Calculations on the (010) facet of CuNiY (Cmcm) (spin polarization neglected) with r²SCAN yield a work function Φ of 2.52 eV.
With r2SCAN+rVV10, we obtain for the (010) facet of Ca₂Pt₂Sn (C2/c) a work function Φ of 3.54 eV.